DFT results

CuCrS2 (R3m), +1% biaxial strain in the (0001) plane; LAK; magnetic moment 0.75 μB/atom